| Compound | Space group | System | Functional | Remark | ΔE_sub [eV] |
|---|---|---|---|---|---|
| Fe₆BGe₂ | No. 189 | antimony atom occupying a germanium lattice site (Sb(Ge)), 1 in 6 | r2SCAN+rVV10 | doubtful: it includes the strain energy of another functional's geometry | 1.37 |
| TaWV₂S₈ | No. 187 | chlorine atom occupying a sulfur lattice site (Cl(S)) (site 4 of 4), 1 in 24 | rVV10 | - | 0.92 |
| Hf3NbAl2C2 | P3m1 | Ge substituting for Al (next to 6 Al, 3 Hf and 3 Nb), 1 in 8 | MS-B86bl | doubtful: it includes the strain energy of another functional's geometry | -0.43 |
| A15 V3Sb | Pm-3n | Ga substituting for Sb, 1 in 8 | DFT (r2SCAN) | - | 0.29 |
| YZr₃N₄ | No. 221 | tantalum atom occupying a zirconium lattice site (Ta(Zr)), 1 in 12 | hybrid DFT (HSE06) | - | 2.08 |
| SO₃ | No. 14 | selenium atom occupying an oxygen lattice site (Se(O)) (site 2 of 3), 1 in 24 | DFT-LDA | doubtful: it includes the strain energy of another functional's geometry | 3.46 |
| M-YTaO₄ | - | cadmium atom occupying a tantalum lattice site (Cd(Ta)), 1 in 4 | DFT (r2SCAN) | - | 12.42 |
| Cd3ZnSe2Te2 | Pm | S substituting for Se (next to 3 Cd and 1 Zn), 1 in 8 | DFT (PBEsol) | - | -0.09 |